Calculated properties

cubic La$_2$O$_3$ [#206], W at an interstitial site by r2SCAN meta-GGA => Q$_{Bader}$(W), q = +6 3.03 e, Q$_{Bader}$(W), q = +5 2.69 e, Q$_{Bader}$(W), q = +4 2.34 e, Q$_{Bader}$(W), q = +3 1.90 e, Q$_{Bader}$(W), q = +2 1.53 e, Q$_{Bader}$(W), q = +1 1.16 e
CN$_4$Si$_2$ [#41], W atom occupying a C lattice site by r2SCAN meta-GGA => Q$_{Bader}$(W), q = -4 2.19 e